L10 NiCu, +4.5% biaxial strain in the (100) plane / DFT (PBE) / Fermi-surface average of vF 2.651 10⁵ m/s / strain energy 37.47 meV per atom
hexagonal HfN (space group P63/mmc) / DFT (r2SCAN) (remark: doubtful) / Fermi-surface average of vF 5.357 10⁵ m/s
Hg (space group P6/mmm), -0.8% uniaxial strain along [0001] / WC / Fermi-surface average of vF 10.60 10⁵ m/s
cubic Ga3Li (space group Pm-3m), -2.4% biaxial strain in the (111) plane / DFT (PBEsol) (remark: doubtful) / Fermi-surface average of vF 12.28 10⁵ m/s
tetragonal WO2Cl (space group P4/mmm), +1.6% biaxial strain in the (001) plane / DFT (r2SCAN) / Fermi-surface average of vF 6.607 10⁵ m/s
hexagonal WN (space group P63mc) / DFT (r2SCAN) (remark: doubtful) / Fermi-surface average of vF 4.116 10⁵ m/s
L12 AuCu3 (space group Pm-3m) / LAK (remark: doubtful) / Fermi-surface average of vF 9.312 10⁵ m/s
orthorhombic Se (space group Pmc21), at 1.5 GPa / SCAN (remark: doubtful) / Fermi-surface average of vF 12.05 10⁵ m/s
rock-salt HoAs, -3% biaxial strain in the (110) plane / DFT (PBE) (remark: not the ground state) / Fermi-surface average of vF 0.305 10⁵ m/s / maximum atom-resolved spin moment 3.746 Bohr magnetons
B2 LiPd / WC (remark: doubtful) / Fermi-surface average of vF 7.426 10⁵ m/s
tetragonal Y2RhZn (space group P4/mmm), -1.5% biaxial strain in the (001) plane / DFT (PBEsol) (remark: doubtful) / Fermi-surface average of vF 3.741 10⁵ m/s
rhombohedral Sb (space group R-3m), -1.5% biaxial strain in the (0001) plane / revPBE+D3(BJ) / Fermi-surface average of vF 6.293 10⁵ m/s / strain energy 3.812 meV per atom / average in-plane stress (tensile positive) -1.070 GPa